Calculated properties

1. Zn2STe [P-4m2], -3% biaxial strain in the (001) plane, other dimensions held: HSE06@PBE computed E_g 1.79 eV [experiment: unstrained ZnS0.5Te0.5 (alloy): band gap 2.36 eV]